DFT results

Q: What does r²SCAN+rVV10 give for Zr2NBr2 (space group P-3m1)?
A: The cell volume per atom is 19.6 Å³/atom.

Q: What does phonons alone in r²SCAN, at 300 K give for tetragonal Ac<sub>2</sub>YLaSb<sub>2</sub> (space group P-4m2, #115)?
A: The electron λ<sub>mfp</sub> (300 K, r2SCAN) is 2.0 nm.